Calculated properties

* a-In–Ga–Zn–O with cation ratio In:Ga:Zn = 10:1:1, O atom (neighbours Ga at 1.88 Å (which has 5 O), Zn at 1.93 Å (4 O), In at 2.13 Å (5 O); 1.88 Å from the defect) at an O vacancy (charge +2; the missing O was bonded to 2 In and 1 Zn; nearest metals Zn at 2.2 Å, In at 2.3 Å, In at 2.9 Å, Ga at 3.0 Å and In at 3.6 Å), broadening width 1 eV, energies corrected to reproduce the experimental peak in ZnO: LAK with a full core hole on r2SCAN geometries (remark: such values missed their lab check; a learned potential made the glass) peak energy of the O K-edge absorption (5th of 5 peaks) 547.3 eV
* Re at an W site in a-W2C, mean of the per-site values: RPBE on r2SCAN geometries (remark: not checked against measurements; a learned potential made the glass; sites were chosen for an easy hop of the host's atom) binding energy to a neighbouring W vacancy (positive if they attract) -0.11 eV, barrier to hop into a neighbouring W vacancy 0.85 eV, activation energy of the vacancy hop relative to W's own (barrier difference less binding) 0.15 eV
* zinc blende gallium antimonide (space group F-43m, cubic), H_i–Zn_Ga complex, most stable configuration of each charge state: HSE06 (remark: not checked against measurements) lowest principal value of the elastic dipole (positive if it expands the crystal) (charge 0) 3.6 eV, middle principal value of the elastic dipole (positive if it expands the crystal) (charge 0) 3.6 eV, highest principal value of the elastic dipole (positive if it expands the crystal) (charge 0) 4.8 eV
* TiAl3 (titanium trialuminide) (space group I4/mmm, tetragonal), Br_i, Br on the Al site with the host atom pushed off it, p(HBr) = p(H2) = 1 bar, assuming no compound formation: RPBE on rescaled r2SCAN geometries (remark: not checked against measurements) log10 of the solubility in Br atoms per host atom (100 °C) -74.9, log10 of the solubility in Br atoms per host atom (400 °C) -43.6, log10 of the solubility in Br atoms per host atom (800 °C) -28.9
* F-43m AlP with [Cd_Al] = 1.5×10²¹ cm⁻³ (6.25% of Al sites), periodic neutral impurities, r2SCAN lattice of the undoped host, spin-orbit coupling neglected: LAK on r2SCAN geometries (remark: not checked against measurements) Fermi level below the valence band edge (undoped host with as many holes in rigid bands) 0.206 eV, density of states at the Fermi level (undoped host with as many holes in rigid bands) 1.1e+22 per eV per cm³
* cubic yttrium oxide (space group Ia-3, cubic), O_i, spin magnetic moments of 1 and 0 μB in charge states -1 and -2, respectively: DD-r2SCAN (remark: one charge is never the lowest (negative U)) mass-weighted displacement ΔQ between the charge states (-1/-2) 3.20 amu^½ Å, largest displacement of an atom between the charge states (-1/-2) 0.17 Å
* reaction Si2H6* → SiH3SiH2* + H* on Si-terminated PtSi(011) (axes b < a < c) precovered with 15.8 Si per nm², 1.58 nm² of surface per periodic cell: RPBE//rev-vdW-DF2 (remark: the surface itself rearranges; the layer rearranges into a lower form than its reference; an adsorbed state may be short-lived; the search may have missed a lower arrangement of the layer) reverse activation barrier from the separately adsorbed products 1.78 eV
* slab of Ge(111) whose top-layer atoms are each capped with one H, etch step (*Ge)3GeCl + HCl(g) → (*Ge)2GeCl2 + *GeH (HCl breaking the Ge-Ge back bond), computational cell spanning 1.25 nm² in the surface plane: r2SCAN+rVV10 change in the cell's outward dipole (at the transition state, from the surface before the step) -0.36 e Å, Hirshfeld charge of the reacting Cl atom (at the transition state) -0.28 e, Hirshfeld charge of the reacting H atom (at the transition state) -0.04 e, change in the cell's outward dipole (with the products adsorbed, from the surface before the step) -0.12 e Å
* a-In–Ga–Zn–O with cation ratio In:Ga:Zn = 2:3:1, Ga atom (bonded to 5 O; 3.65 Å from the defect) at an O vacancy holding two H (charge +2; as one H on metal and a hydroxyl; the missing O was bonded to 1 In, 2 Ga and 1 Zn; nearest metals Ga at 1.8 Å, Ga at 2.3 Å, In at 2.4 Å, Zn at 2.8 Å and Ga at 3.4 Å): r2SCAN (remark: not checked against measurements; a learned potential made the glass; without the cell's charged background, about 0.2 eV higher per unit of positive charge; with the core hole its sign may differ) initial-state Ga 1s binding-energy shift (relative to its element's mean in the defect-free film) -0.02 eV, initial-state Ga 1s binding-energy shift (relative to the same atom without the defect) 0.30 eV
* S-covered (3.8 per nm²) rearranged C54-TiSi2(001), starting from the bare surface, reaction 1/2 S2(g) → S(surface), simulation cell with a 1.57 nm² cross-section parallel to the surface: r2SCAN+rVV10 (remark: not checked against measurements; a rebuilt layer, which a real surface needn't reach) mean reaction energy (from zero up to this coverage) -2.86 eV, mean reaction energy (from 0.6 per nm² up to this coverage) -2.83 eV
* a-In–Ga–Zn–O with cation ratio In:Ga:Zn = 2:1:3, O atom (bonded to 2 Ga and 1 Zn at 1.84 to 1.98 Å), quenched structure 3, no defects: LAK on r2SCAN geometries (remark: such values missed their lab check; a learned potential made the glass) quadrupole coupling C_Q of ¹⁷O 4.56 MHz
* ZrN (zirconium nitride) (space group Fm-3m, cubic), Ar hopping between interstitial positions, resting configuration: Ar substitutes for N and expels it, in Ar gas at 1 bar, ideal dilute solution without compound formation: PBEsol + harmonic transition-state theory on rescaled r2SCAN geometries and vibrations (remark: not checked against measurements; the small cell strains the interstitial, raising its energy; the small cell strains the saddle, raising its energy; one saddle of the network is mostly a move of host atoms, with an assumed prefactor) log10 of the permeability in atoms/(m s) (100 °C) -171.1, log10 of the permeability in atoms/(m s) (400 °C) -88.0, log10 of the permeability in atoms/(m s) (800 °C) -49.5
* zinc blende ZnS, H_i–V_S complex, charge -1, C2v symmetry, local vibrational mode: the 2nd highest of 3, a bend or wag of H across its bonds to Zn and Zn: RPBE at r2SCAN's lattice (remark: the cell may be too small) harmonic wavenumber (64-site cell, one k-point) 543 cm-1
* P63mc 4H-SiC with 2.78% V occupancy of the Si sublattice (1.3×10²¹ cm⁻³), periodically repeated neutral dopants, k site coordinated by 4 C, r2SCAN lattice constants of the pristine host, site symmetry m, no SOC: LAK on r2SCAN geometries (remark: not checked against measurements; another form is close in energy, and other methods may prefer it; one dopant per cell can't show mixed charge states) number of free carriers per dopant in the host's bands 0.00
* indium gallium oxide (amorphous, 3 In per 1 Ga), O atom (bonded to 4 In; 3.46 Å from the defect) at an O vacancy (charge +2; the missing O was bonded to 2 In and 2 Ga; nearest metals Ga at 2.0 Å, Ga at 2.1 Å, In at 2.6 Å, In at 2.7 Å and In at 3.6 Å): LAK on r2SCAN geometries (remark: such values missed their lab check; a learned potential made the glass) quadrupole coupling C_Q of ¹⁷O -1.54 MHz
* a-InGaZnO4 cooled at a rate of 270 × 10¹² K/s, hydroxyl's O at interstitial H (charge +1): r2SCAN ΔSCF (remark: a learned potential made the glass; without the cell's charged background, about 0.2 eV higher per unit of positive charge; some sites include a lasting rearrangement of the glass) core-level O 1s binding-energy shift (relative to its element's mean in the defect-free film, mean over the 6 sites where it's bonded to 1 In and 2 Zn) 1.48 eV
* BiSbTe3 (space group P2/m, monoclinic), Mo_i, ordered alloy: r2SCAN+rVV10 with HSE06 band edges (remark: a lower state may be missing; a further charge may be stable; this method missed its lab check) highest stable charge 3 e, lowest stable charge 0.00 e
* a free-standing (001) film of 2 cation layers cut from monoclinic (P21/c) Hf0.5Zr0.5O2, Hf and Zr in alternate planes, with 2 H2O taken up on each face per 27 Å² cell: r2SCAN+rVV10 (remark: not checked against measurements; sensitive to the arrangement of H) magnitude of the difference between its faces' vacuum levels 0.12 eV
* intermediate of the gas-phase ligand exchange Rh(C2H4)2(acac) + SiH3N(CH3)2 → Rh(N(CH3)2)(C2H4)2 + SiH3OC(CH3)(CHC(CH3)(O)), singlet, with both the old and the new bonds; acac: acetylacetonate: ωB97X-D3(BJ) Rh-O distance (bond that the reaction breaks) 2.12 Å, Rh-O Mayer bond order (bond that the reaction breaks) 0.14, Si-N distance (bond that the reaction breaks) 1.93 Å, Si-N Mayer bond order (bond that the reaction breaks) 0.61, Rh-N distance (bond that the reaction forms) 2.12 Å, Rh-N Mayer bond order (bond that the reaction forms) 0.38
* monoclinic HfO2 (space group P21/c), interstitial H next to interstitial O, net spin 1 μB at charge 0 and 0 μB at charge -1: r2SCAN (remark: one charge is never the lowest (negative U); such values missed their lab check) effective phonon energy (charge 0, along the 0/-1 configuration coordinate) 28 meV, relaxation energy (charge -1, from the geometry of charge 0) 1.56 eV, Huang Rhys factor (charge -1, from the geometry of charge 0) 46, effective phonon energy (charge -1, along the 0/-1 configuration coordinate) 30 meV, emission width at 0 K (electron capture at charge 0) 0.60 eV
* Hf(NMe2)4 adsorbed on Pt(111), with a quarter layer of O in fcc hollows (2×2), coverage 0.94 per nm², intact: vdW-DF2 (remark: not checked against measurements; partly dissociated, with a bond stretched by over 18%; at best metastable, as a reacted form is lower in r2SCAN+rVV10; a bond of the surface opens) adsorption energy (negative if bound) -2.12 eV
* Ti3SiC2 (titanium silicon carbide) (space group P6_3/mmc, hexagonal), one O atom captured by the Ti monovacancy, most stable of the nonequivalent Ti vacancy sites, O neighboring 3 Ti, one Si displaced from its regular site to a lattice site of Ti: r2SCAN vibrational energy ħω of O in the fixed host (lowest of three modes) 53 meV, vibrational energy ħω of O in the fixed host (middle of three modes) 53 meV, vibrational energy ħω of O in the fixed host (highest of three modes) 57 meV
* diamond(111), with one H on each top C atom, ordered monolayer of the alkene C20H40 (C-H* + R-CH=CH2 → C-CH2CH2R*, R = octadecyl), 5.21 molecules per nm², 2 per cell: rev-vdW-DF2 (remark: this kind of calculation missed its lab check) monolayer thickness (from the uncoated surface's top atom to the molecules', not counting H) 23.9 Å
* aqueous cleavage of the Si-O bond of Si(CH3)(OH)2-OH (a cluster model of a low-k organosilicate) by OH⁻, associative attack at 1 molar etchant, with 3 more water molecules included explicitly: PBE0-D3(BJ)/SMD//B3LYP-D4 (remark: this method missed its lab check; the change with temperature is unreliable) log10 of the Eyring rate per bond in s⁻¹ (80 °C, 1 mol/L of etchant) 3.1
* gaseous GaMe3(NHMe2), name: (dimethylamine)trimethylgallium: G0W0@ωB97X-D3(BJ)//ωB97X-D3(BJ) (remark: not checked against measurements) binding energy of occupied level 2 (counted from the highest, with levels of like energy grouped) 10.5 eV, binding energy of occupied level 3 (counted from the highest, with levels of like energy grouped) 12.9 eV, binding energy of occupied level 4 (counted from the highest, with levels of like energy grouped) 13.2 eV, binding energy of occupied level 5 (counted from the highest, with levels of like energy grouped) 14.2 eV, binding energy of occupied level 6 (counted from the highest, with levels of like energy grouped) 14.9 eV, binding energy of occupied level 7 (counted from the highest, with levels of like energy grouped) 16.1 eV
* dissociation of adsorbed CH3O into adsorbed CH3 and O on Rh(100): r2SCAN+rVV10//rev-vdW-DF2 (remark: the same calculation in rev-vdW-DF2 missed its lab check) activation barrier from the adsorbed reactant 1.52 eV
* HfSi2 (space group Cmcm), free-standing 0.92 nm diameter [001] nanowire, 15 atoms per repeat, as Hf5Si10: PBEsol on rescaled r2SCAN geometries (remark: partly reconstructed from the ideal cut) largest atomic magnetic moment 0.17 μB, lowest atomic magnetic moment (negative if opposed to the largest) -0.01 μB, net sum of the atomic magnetic moments (per 15-atom cell) 0.28 μB
* Al(CH3)2–H bond-breaking step AlH(CH3)2* → Al(CH3)2* + H* on Al-terminated Al3Ta(110) with 8.6 CH3O nm⁻² preadsorbed, 1.4 nm² of surface per periodic cell: harmonic transition-state theory on optB88-vdW//rev-vdW-DF2 (remark: the same calculation in rev-vdW-DF2 missed its lab check on clean surfaces' barriers; the layer has a lower arrangement that the search missed; the surface itself rearranges; the layer rearranges into a higher form than its reference, and a lower one may exist; the barrier may be too low, as DFT didn't follow the whole path; any barrier to entering the layer is left out) log10 of the reaction probability per collision from the gas (300 °C, if the layer doesn't block it) -4.4
* antipolar orthorhombic (Pbca) Hf0.5Zr0.5O2 with Y on 12.5% of the cation sites and compensating vacancies on 3.12% of the O sites, clamped to the polar phase's (111) plane at 0% biaxial strain, in its own lowest orientation, one quasi-random Hf14Zr14Y4O62 cell: r2SCAN (remark: not checked against measurements) shortest edge of the pseudocubic cell 5.077 Å, middle edge of the pseudocubic cell 5.146 Å, longest edge of the pseudocubic cell 5.250 Å
* reaction Ni(CH2CHCH2)(Cp)* + H* → Ni(CH2CHCH2)* + CpH* on Al-terminated NiAl(100): r2SCAN+rVV10//rev-vdW-DF2 (remark: this method puts whole depositions too far uphill) reaction energy (each species adsorbed separately) -1.12 eV
* Ga vacancy near the Si3N4/Al0.25Ga0.75N interface, polar faces, depth 5.8 Å into Al0.25Ga0.75N from interface 1 (metal-face Al0.25Ga0.75N(0001)/Si3N4 interface), bonded to 4 N: HISS (remark: one site in one model; a metastable level in HSE06; the defect moves or rebonds away from this site; a broken-symmetry spin state; the same calculation in HSE06 missed its lab check) transition level above valence band of Al0.25Ga0.75N (+2/+1) 1.32 eV
* Si-terminated RhSi(011) (MnP type) with subsurface interstitial O, b shortest, c longest (b < a < c), O layer of 5.1 nm⁻², 4 per cell, least tightly bound atom in the most stable site at depth ≤ 2.15 Å, with the others still on the surface: BEEF-vdW on rescaled rev-vdW-DF2 geometries (remark: the same calculation in rev-vdW-DF2 missed its lab check on pure metals; reference state: metastable, as a structure with a displaced host atom lies lower) energy relative to O on the surface 1.24 eV